| compound | space group | case | method | remark | result |
|---|---|---|---|---|---|
| a-Ga-Zn-O (cation ratio Ga:Zn = 2:1) | - | metal with the most spin at an O vacancy holding one H (charge 0; with one electron trapped on metals) | LAK on r2SCAN geometries | not checked against measurements; a learned potential made the glass; the isotropic part lacks core polarization; such forms are almost never the stable ones; some sites may ionize in a larger cell | isotropic ⁶⁹Ga hyperfine coupling (mean over 13 sites where that is Ga) 2269 MHz; isotropic ⁶⁹Ga hyperfine coupling (lowest of 13 sites where that is Ga) 1044 MHz; isotropic ⁶⁹Ga hyperfine coupling (highest of 13 sites where that is Ga) 3894 MHz; scatter (1σ) of the isotropic ⁶⁹Ga hyperfine coupling (over 13 sites where that is Ga) 988 MHz |
| nickel monoaluminide | No. 221 | under [100] uniaxial compressive stress | DFT (r2SCAN) | past the first instability in r2SCAN | lowest normal-mode frequency of a small supercell at 12% compression strain (center-of-mass translations omitted, negative for an unstable mode) -1.85 THz; lowest normal-mode frequency of a small supercell at 20% compression strain (center-of-mass translations omitted, negative for an unstable mode) -3.85 THz; lowest normal-mode frequency of a small supercell at 30% compression strain (center-of-mass translations omitted, negative for an unstable mode) -9.65 THz |
| monoclinic ZrO2 | P21/c | Cr on Zr's site, net spin 1 μB at charge +1 and 2 μB at charge 0 | hybrid DFT (HSE06) | - | configuration-coordinate difference ΔQ between the q = +1 and q = 0 equilibrium geometries 2.87 amu^½ Å; largest shift in atomic position between the relaxed +1 and 0 charge states 0.26 Å |
| NEt3 adsorbed on amorphous SiO2 with 2.1 OSiMe3 and 2.1 OH per nm² | - | coverage 0.69 per nm², intact | r2SCAN+rVV10 | not checked against measurements; one small patch, and a learned potential made the glass; the surface is metastable, as it has a lower form | E_slab+ads − E_slab − E_ads,free -0.57 eV |
| the gas-phase reaction Ru(C2H5)Cp(CO)2 + Si(NH2)4 → Ru(NHSi(NH2)3)(C2H5)(CO)2 + CpH | - | second reactant: a molecular model of an amino group; surface modeled: silicon nitride | ωB97X-D3(BJ) | - | new H–C bond length in the second product 1.11 Å; second-product Mayer bond order for the newly created H–C bond 0.92 |
| amorphous In-Ga-Zn oxide (In:Ga:Zn = 1:2:1) | - | O atom (bonded to 1 In and 2 Ga; 2.53 Å from the defect) at interstitial H (charge -1; as H on metal; nearest metals Ga at 1.5 Å, Ga at 2.7 Å, In at 2.8 Å, Ga at 3.0 Å and Ga at 3.0 Å) | HSE06 on r2SCAN geometries | such values missed their lab check; a learned potential made the glass; usually not the lowest form at this charge; includes a lasting rearrangement of the glass | ¹⁷O NMR quadrupolar coupling parameter C_Q 6.82 MHz |
| Si(110) surface with each topmost Si atom capped by one hydrogen atom | - | reaction SiH3Me → SiH2Me* + H* (opening one of the surface's Si-Si bonds; SiH3Me = methylsilane), lateral cell area 1.25 nm², under 10 Pa of gas | transition-state theory on HSE06-D3(BJ)//r2SCAN+rVV10 | r2SCAN+rVV10 missed its lab check on sticking probabilities; the product can fall back, so it assumes a further step that takes 1 s; with estimated vibrations | log10 of the net rate per site in s⁻¹ at 150 °C, ignoring competing reactions -26.1; log10 of the net rate per site in s⁻¹ at 250 °C, ignoring competing reactions -20.9; log10 of the net rate per site in s⁻¹ at 350 °C, ignoring competing reactions -17.8; log10 of the net rate per site in s⁻¹ at 450 °C, ignoring competing reactions -16.9 |
| amorphous In-Ga-Zn oxide (In:Ga:Zn = 3:1:2) | - | In atom (bonded to 5 O; 3.77 Å from the defect) at an O vacancy (charge 0; the missing O was bonded to 2 In and 1 Ga; nearest metals In at 1.7 Å, In at 2.3 Å, Ga at 2.4 Å, Ga at 3.1 Å and Zn at 3.5 Å) | DFT (r2SCAN) | such values missed their lab check, which had only other elements; a learned potential made the glass; it may ionize in a larger cell | quadrupole coupling constant C_Q of ¹¹⁵In -319 MHz; quadrupolar asymmetry 0.70 |
| short-circuited WN(0001)/Hf₀.₅Zr₀.₅O₂(001)/WN(0001) capacitor with a polar Pca2_1 film and W-terminated electrodes | - | tFE = 8 cation layers, ordered alloy, WN (NiAs type) strained to match the FE, single domain, abrupt electrode/FE interfaces, P = 0 for cubic fluorite | TASK on r2SCAN+rVV10 geometries | the same calculation in r2SCAN+rVV10 missed its lab check; the electrode is strained by up to 7.2%; includes any change in the interface's bonding | ΔΦB for electrons (P away from electrode − P toward electrode) 0.05 eV |
| germanium-I | - | (N_Ge + Oᵢ) complex, lowest-energy structure taken separately for each charge | hybrid DFT (HSE06) | - | min eig(Pij), elastic dipole tensor, q = -1, EF − E_VBM = 0 (positive for expansion) -13.7 eV; middle principal elastic dipole moment at charge -1, Fermi level at VBM (sign convention: positive expands the crystal) -4.7 eV; largest eigenvalue of the defect force-dipole tensor at charge -1, with the Fermi level at the valence band edge (positive when the defect expands the lattice) 9.1 eV |
| conversion of adsorbed NH₂ and adsorbed oxygen into adsorbed NH and adsorbed OH on W(110) | - | - | r2SCAN+rVV10//rev-vdW-DF2 | the same calculation in rev-vdW-DF2 missed its lab check | ETS − EIS, with the reactants adsorbed separately as the initial state 1.11 eV |
| aqueous equilibrium [TaO(OH)4(H2O)]⁻ + C4H6O6 ⇌ [Ta(C4H3O6)(OH)3]⁻ + 3 H2O | - | ligand, in any protonation state: L-tartrate | r2SCAN-D4/SMD//B3LYP-D4 with 12 explicit outer waters | not checked against measurements, and ωB97M-V/SMD's mean absolute error on binding constants is 1.8 log units | decadic logarithm of Keq at 25 °C 14.6 |
| trivalent silicon defect (neighbors: 2 Ge + 1 O) near the interface of Si-lattice-matched strained Si₀.₇₅Ge₀.₂₅(001) with a HfO₂-on-SiO₂ dielectric | - | 0.4 Å into the Si0.75Ge0.25 from interface 4, the lower (001) face of Si0.75Ge0.25 against SiO2, total charge 0, reaction: Si-H + H′2 → Si-H′ + HH′ | r2SCAN + transition-state theory with a kT/h prefactor | one path at one site in one model; the reactants have a lower arrangement; the same calculation in HSE06 missed its lab check | log10 kf (kf in s⁻¹, ZPE-corrected) at 125 °C -7.4; log10 kf (kf in s⁻¹, ZPE-corrected) at 400 °C 1.1 |
| substitutional F on the O site in amorphous Ga-Zn-O (Ga:Zn = 1:5) | - | O site with Ga–O = 1.80 Å and Zn–O = 1.89, 1.98 Å before defect formation, EF = E_CBM, chemical potentials from ½F₂ and ½O₂ | DD-PBE0 | a learned potential made the glass; not checked against measurements; one site in one model; the ion has left its site, so it's more like an interstitial near a neutral vacancy | defect formation energy E^f[X^q] for q = -1 0.59 eV |
| conversion of adsorbed CH₃C(CH₂)CHC(CH₃)CH₂O and adsorbed oxygen into adsorbed CH₃C(CH)CHC(CH₃)CH₂O and adsorbed OH on Ru(10-11) | - | - | RPBE//rev-vdW-DF2 | - | ETS − EIS, with the reactants adsorbed separately as the initial state 1.31 eV |
| polar Pca2₁ phase of ZrO₂ with 3.12 cat.% Mg and compensating vacancies on 1.56% of O sites | - | coherent with the (111) plane of the polar phase at 0% biaxial strain, in its own most stable orientation, one SQS supercell (Zr₃₁MgO₆₃) | HSE06 on r2SCAN+rVV10 geometries | not checked against measurements | top of the occupied states relative to that of the polar orthorhombic Pca2_1 film, anion-aligned 0.00 eV; conduction band minimum relative to that of the polar Pca21 film (aligned at the anions) 0.00 eV |
| Zn-Zr co-doped wurtzite AlN with 16.7% Zn and 16.7% Zr on the cation sites | - | (0001) film, +3% biaxial strain, one Al₃₂Zn₈Zr₈N₄₈ SQS, single-domain | r2SCAN+rVV10 | this method missed its lab check | d33,eff of a clamped film along the film normal 14.26 pm/V |
| gaseous SiH3OCH(CH2N(CH3)2)(CH3) | - | - | PBE0-D3(BJ) | - | dipole moment (magnitude) 3.50 D; energy of the highest occupied molecular orbital (HOMO) -6.76 eV; calculated HOMO–LUMO energy gap 6.46 eV; zero-point vibrational energy 521.3 kJ/mol; absolute entropy at 298 K and standard pressure 417 J/(mol K) |
| otherwise hydrogen-covered 4H-SiC(11-20) | - | reaction SiF4(g) → SiF3* + F* (dissociative adsorption; SiF3 goes to the C atom and F to the Si atom) at two bonded surface atoms (bare Si and bare C), A = 1.07 nm² per surface cell | RPBE//r2SCAN+rVV10 | r2SCAN+rVV10 missed its lab check on barriers | activation barrier relative to the adsorbed state 0.42 eV; ΔETS with reactants at infinite separation as reference 0.57 eV; reverse activation energy 2.13 eV; overall barrier height, largest energy difference between any state and a later, higher one 0.57 eV |
| W-substitutional Al in freestanding ML 2H-WS₂ | - | - | dielectric-dependent range-separated hybrid r2SCAN | such values missed their lab check | (0/+) CTL above the VBM 0.37 eV; (0/+) CTL below the CBM 2.55 eV; absolute (+1/0) transition level (vacuum level = 0) -6.06 eV; (-/0) CTL above the VBM 1.56 eV; (-/0) CTL below the CBM 1.37 eV; absolute (0/-1) transition level (vacuum level = 0) -4.87 eV |
| LuPdGa₂ | No. 63 | geometry optimized at the r²SCAN level, axis convention a < c < b | DFT-PBEsol | - | Fermi velocity averaged over the Fermi surface 6.39 ×10⁵ m/s |
| pseudomorphic Ru on V(110) | - | - | RPBE | the same calculation in r2SCAN+rVV10 missed its lab check on wetting | incremental formation energy per atom of layer 1 vs. unstrained bulk metal (negative values indicate wetting) -0.34 eV; layer-resolved formation energy per atom, ML 2, relative to unstrained bulk metal 0.57 eV; layer-resolved formation energy per atom, ML 3, relative to unstrained bulk metal 0.26 eV; difference in surface energy between the 1 ML-covered and clean substrate, film atoms referenced to the bulk metal -0.83 J/m2; adsorption energy per atom of the first monolayer, free-atom reference (positive = exothermic) 6.31 eV; energy per atom for the first ML to go subsurface, under the outermost substrate layer 0.19 eV |
| Mo_Se–V_Se complex with both defects in the same Se plane of free-standing monolayer 2H-MoSe₂ | - | - | r2SCAN+rVV10 + SOC | such values missed their lab check | (0/+) CTL above the VBM 0.15 eV; (0/+) CTL below the CBM 1.31 eV; absolute (+1/0) transition level (vacuum level = 0) -5.33 eV; (-/0) CTL above the VBM 1.14 eV; (-/0) CTL below the CBM 0.32 eV; absolute (0/-1) transition level (vacuum level = 0) -4.34 eV |
| H₂O(ads) on CoSi₂(110) with Co/Si termination | - | - | rev-vdW-DF2 | - | change in zero-point vibrational energy (ZPVE) upon adsorption 0.08 eV; net QTAIM charge on the adsorbate 0.03 e; Δφ on adsorption at 1.21 nm² per adsorbate -0.50 eV; wavenumber of the stiffest harmonic adsorbate mode 3683 cm⁻¹ |